Q: What does DFT (LDA) give for 1T-hafnium disulfide (space group P-3m1, #164) (ε_[1-100] = +1%, uniaxial)?
A: The energy relative to the unstrained structure is 0.827 meV atom⁻¹ and the σ (uniaxial, tension positive) is 1.423 GPa.

Q: What does hybrid DFT (HSE06) give for TiNbGeC (space group P-6m2, #187)?
A: The mean density of states in a window of roughly ±0.2 eV centred on E_F is 0.487 states/eV per atom.

Q: What does SG4 give for InAlS2 (space group C2/c, #15)?
A: The enthalpy of formation is -0.7 eV per atom.

Task: estimate the DFT (r2SCAN) result for Au2GeS3 (space group Cmc21) (remark: without LO-TO splitting).
Answer: highest optical phonon frequency at Γ 412 cm^-1